Computed values

* KBr2 (space group C2/m), (010) surface plane, d_slab = 9.8 Å: vdW-DF-cx theoretical minimum direct band gap 2.120 eV
* InGa5Sb6 (space group P2), P_Sb defect (next to 3 Ga and 1 In), on 1 of 12 sublattice sites: PBEsol energy of substitution -0.2 eV